DFT results

4H-SiC [#186], P–vacancy complex (P_Si–v_C), on a hexagonal Si lattice site and a quasi-cubic C lattice site, total spin moment 1 μB in the 0 charge state and 0 μB in the -1 charge state by DD-r2SCAN + one-dimensional multiphonon theory with HSE06 coupling (remark: such values missed their lab check badly, and real capture can be far faster) => electron-capture cross section of the 0 charge state at 300 K, direct multiphonon process 1.3e-15 cm²
α-quartz SiO2 [#154], C–K complex (C_O–K_i), total magnetic moment 2 μB for q = +1 and 1 μB for q = 0, metastable configuration at q = +1 by HSE06 + one-dimensional multiphonon theory (remark: a lower electronic state was found; one vibration describes it poorly; near or past the s-wave limit, so it only shows fast capture; such values missed their lab check badly, and real capture can be far faster) => σ_p (direct multiphonon, 300 K, q = 0) 2.6e-14 cm², σ_p (direct multiphonon, 150 K, q = 0) 3.4e-14 cm², σ_p (direct multiphonon, 450 K, q = 0) 2.3e-14 cm², hole capture coefficient C_p at 300 K by direct multiphonon capture, initial charge state 0 1.5e-07 cm³/s, thermal activation energy of σ_p near 300 K, hole capture by the defect in charge state 0 -0.01 eV
wurtzite GaN [P63mc], interstitial Ta, net spin 0 μB at charge +3 and 1 μB at charge +2 by r2SCAN + one-dimensional multiphonon theory with HSE06 coupling (remark: the same atoms are lower as another defect; from an extrapolated curve; other routes probably dominate; depends on where the coupling is taken; such values missed their lab check badly, and real capture can be far faster) => electron-capture cross section of the +3 charge state at 300 K, direct multiphonon process 1.8e-16 cm²
monoclinic HfO2 [#14], C–Si complex (C_O–Si_Hf), O site with 3 Hf ligands, mean bond length 2.08 Å, net spin moment 1 μB when the charge is +3 and 0 μB when it is +2 by HSE06 + one-dimensional multiphonon theory (remark: it has rearranged away from the named sites; other routes probably dominate; such values missed their lab check badly, and real capture can be far faster) => electron-capture cross section of the +3 charge state at 300 K, direct multiphonon process 5.6e-19 cm², electron-capture cross section of the +3 charge state at 150 K, direct multiphonon process 1.1e-19 cm², electron-capture cross section of the +3 charge state at 450 K, direct multiphonon process 3.8e-18 cm², electron capture coefficient C_n at 300 K by direct multiphonon capture, initial charge state +3 5.2e-12 cm³/s, activation energy of the electron capture cross-section near 300 K, charge state +3 0.10 eV
alpha-Al2O3 [#167], Cu substituting for Al (Cu_Al), total magnetization (μB): 1 for q = -1, 0 for q = -2 by r2SCAN + one-dimensional multiphonon theory with HSE06 coupling (remark: such values missed their lab check badly, and real capture can be far faster) => electron-capture cross section of the -1 charge state at 300 K, direct multiphonon process 2.8e-22 cm²
rutile SnO2, Bi substituting for Sn (Bi_Sn), total magnetization (μB): 0 for q = +1, 1 for q = 0 by HISS + one-dimensional multiphonon theory with HSE06 coupling (remark: from an extrapolated curve; near or past the s-wave limit, so it only shows fast capture; such values missed their lab check badly, and real capture can be far faster) => electron-capture cross section of the +1 charge state at 300 K, direct multiphonon process 2.2e-12 cm²
β-Si3N4 [P63/m], Ge on Si's site next to Hf on Si's site, net spin 1 μB at charge -1 and 0 μB at charge -2, in a metastable form at charge -2 by HISS + one-dimensional multiphonon theory with HSE06 coupling (remark: one charge is never the lowest (negative U); such values missed their lab check badly, and real capture can be far faster) => electron-capture cross section of the -1 charge state at 300 K, direct multiphonon process 1.9e-17 cm²
diamond-cubic Ge [Fd-3m], C on Ge's site next to P on Ge's site, net spin 0 μB at charge +1 and 1 μB at charge 0 by HSE06 + one-dimensional multiphonon theory (remark: a lower electronic state was found; the pair isn't bound at some charges; the carrier changes its orbital on the way; one vibration describes it poorly; other routes probably dominate; such values missed their lab check badly, and real capture can be far faster) => σ_p (direct multiphonon, 300 K, q = 0) 5.3e-19 cm², σ_p (direct multiphonon, 150 K, q = 0) 6.9e-21 cm², σ_p (direct multiphonon, 450 K, q = 0) 2e-18 cm², hole capture coefficient C_p at 300 K by direct multiphonon capture, initial charge state 0 9.9e-12 cm³/s, thermal activation energy of σ_p near 300 K, hole capture by the defect in charge state 0 0.11 eV
tetragonal GeO2, Cr substituting for Ge (Cr_Ge), total magnetization (μB): 2 for q = 0, 3 for q = -1 by DD-r2SCAN + one-dimensional multiphonon theory with HSE06 coupling (remark: other routes probably dominate; such values missed their lab check badly, and real capture can be far faster) => σ_p (direct multiphonon, 300 K, q = -1) 1e-15 cm²
ordered Hf0.5Zr0.5O2 [#7], C substituting for O (C_O), O position, neighbour shell 2 Hf + 2 Zr averaging 2.19 Å, spin moment 1 μB at q = +5, 0 μB at q = +4 by HSE06 + one-dimensional multiphonon theory (remark: it has rearranged away from the named sites; one charge is never the lowest (negative U); an unsure charge correction; a lower structure may be missing; from an extrapolated curve; other routes probably dominate; such values missed their lab check badly, and real capture can be far faster) => electron-capture cross section of the +5 charge state at 300 K, direct multiphonon process 1.4e-23 cm², electron-capture cross section of the +5 charge state at 150 K, direct multiphonon process 1.7e-24 cm², electron-capture cross section of the +5 charge state at 450 K, direct multiphonon process 2.1e-22 cm², electron capture coefficient C_n at 300 K by direct multiphonon capture, initial charge state +5 1.2e-16 cm³/s, activation energy of the electron capture cross-section near 300 K, charge state +5 0.14 eV
zinc-blende GaAs [F-43m], vacancy of As next to interstitial H, net spin 0 μB at charge +2 and 1 μB at charge +1, in a metastable form at charge +1 by HISS + one-dimensional multiphonon theory with HSE06 coupling (remark: one charge is never the lowest (negative U); such values missed their lab check badly, and real capture can be far faster) => σ_p (direct multiphonon, 300 K, q = +1) 6.8e-17 cm²
rhombohedral AlLaO3 [#167], missing Al atom (v_Al), total magnetization (μB): 3 for q = +2, 2 for q = +1 by HSE06 + one-dimensional multiphonon theory (remark: the same atoms are lower as another defect; the spin is unsure; the carrier changes its orbital on the way; from an extrapolated curve; such values missed their lab check badly, and real capture can be far faster) => σ_p (direct multiphonon, 300 K, q = +1) 5.3e-17 cm², σ_p (direct multiphonon, 150 K, q = +1) 1.1e-17 cm², σ_p (direct multiphonon, 450 K, q = +1) 1.1e-16 cm², hole capture coefficient C_p at 300 K by direct multiphonon capture, initial charge state +1 3.8e-10 cm³/s, thermal activation energy of σ_p near 300 K, hole capture by the defect in charge state +1 0.05 eV
C-type Y2O3, missing Y atom (v_Y), Y site with 6 O ligands, mean bond length 2.28 Å, net spin moment 1 μB when the charge is 0 and 0 μB when it is -1 by HSE06 + one-dimensional multiphonon theory (remark: one charge is never the lowest (negative U); the host also self-traps holes; from an extrapolated curve; near or past the s-wave limit, so it only shows fast capture; such values missed their lab check badly, and real capture can be far faster) => σ_p (direct multiphonon, 300 K, q = -1) 1.1e-14 cm², σ_p (direct multiphonon, 150 K, q = -1) 1.4e-14 cm², σ_p (direct multiphonon, 450 K, q = -1) 1.1e-14 cm², hole capture coefficient C_p at 300 K by direct multiphonon capture, initial charge state -1 7.7e-08 cm³/s, thermal activation energy of σ_p near 300 K, hole capture by the defect in charge state -1 0.00 eV
CaF2 [#225], missing F atom (v_F), total magnetization (μB): 1 for q = 0, 0 for q = -1 by r2SCAN + one-dimensional multiphonon theory with HSE06 coupling (remark: such values missed their lab check badly, and real capture can be far faster) => electron-capture cross section of the 0 charge state at 300 K, direct multiphonon process 8.2e-15 cm²
rutile TiO2, missing Ti atom (v_Ti), total magnetization (μB): 1 for q = -3, 0 for q = -4 by HISS + one-dimensional multiphonon theory with HSE06 coupling (remark: one charge is never the lowest (negative U); depends on the cell's size; the host also self-traps holes; from an extrapolated curve; other routes probably dominate; such values missed their lab check badly, and real capture can be far faster) => σ_p (direct multiphonon, 300 K, q = -4) 4.4e-15 cm²
zinc-blende CdTe [F-43m], Ru on Cd's site, net spin 3 μB at charge +1 and 4 μB at charge 0, in a metastable form at charge +1 by HSE06 + one-dimensional multiphonon theory (remark: a lower electronic state was found; from an extrapolated curve; near or past the s-wave limit, so it only shows fast capture; such values missed their lab check badly, and real capture can be far faster) => σ_p (direct multiphonon, 300 K, q = 0) 5.3e-14 cm², σ_p (direct multiphonon, 150 K, q = 0) 8.2e-14 cm², σ_p (direct multiphonon, 450 K, q = 0) 3.9e-14 cm², hole capture coefficient C_p at 300 K by direct multiphonon capture, initial charge state 0 7e-07 cm³/s, thermal activation energy of σ_p near 300 K, hole capture by the defect in charge state 0 -0.02 eV
h-BN [P63/mmc], N on B's site, net spin 1 μB at charge +1 and 0 μB at charge 0 by DD-r2SCAN + one-dimensional multiphonon theory with HSE06 coupling (remark: such values missed their lab check badly, and real capture can be far faster) => σ_p (direct multiphonon, 300 K, q = 0) 4.7e-21 cm²
sinoite (Si2N2O), Ti substituting for Si (Ti_Si), total magnetization (μB): 0 for q = 0, 1 for q = -1 by r2SCAN + one-dimensional multiphonon theory with HSE06 coupling (remark: such values missed their lab check badly, and real capture can be far faster) => electron-capture cross section of the 0 charge state at 300 K, direct multiphonon process 6.5e-19 cm²
ZnGaInO4 [#10], O–O complex (O_i–O_i), cation-ordered cell, M = 1 μB at charge -1, M = 0 μB at charge -2 by DD-r2SCAN + one-dimensional multiphonon theory with HSE06 coupling (remark: one charge is never the lowest (negative U); the pair isn't bound at some charges; other routes probably dominate; such values missed their lab check badly, and real capture can be far faster) => electron-capture cross section of the -1 charge state at 300 K, direct multiphonon process 1.1e-18 cm²
sphalerite (ZnS), Sc substituting for Zn (Sc_Zn), total magnetization (μB): 0 for q = +1, 1 for q = 0 by DD-r2SCAN + one-dimensional multiphonon theory with HSE06 coupling (remark: other routes probably dominate; such values missed their lab check badly, and real capture can be far faster) => electron-capture cross section of the +1 charge state at 300 K, direct multiphonon process 2.1e-20 cm²